Calculations on a Pt dopant on a Zr site ($\mathrm{Pt_{Zr}}$) in monoclinic ZrO$_2$ (overall spin moment 1 μB when the defect charge is -3, 0 μB when it is -4, metastable arrangement when it is -4) with DD-r²SCAN (remark: one charge is never the lowest (negative U); it has rearranged away from the named sites; a lower electronic state was found; the host also self-traps holes; such values missed their lab check) yield a vertical emission energy if radiative (hole capture at charge -4) of 3.50 eV.
With HISS, we obtain for Al on C's site in 4H-SiC (P63mc) (on the quasi-cubic site of C, net spin 0 μB at charge +5 and 1 μB at charge +4) (remark: it has rearranged away from the named sites; an unsure charge correction; such values missed their lab check) a vertical emission energy if radiative (electron capture at charge +5) of 2.91 eV and a vertical photoionization energy (hole release from charge +5) of 0.77 eV.
With DD-r²SCAN, we obtain for Ir on Ga's site in beta-Ga2O3 (C2/m) (on the Ga site with 6 O neighbours at a mean 2.00 Å, net spin 1 μB at charge +1 and 0 μB at charge 0) (remark: such values missed their lab check) a vertical emission energy if radiative (electron capture at charge +1) of 1.76 eV and a vertical photoionization energy (electron release from charge 0) of 3.42 eV.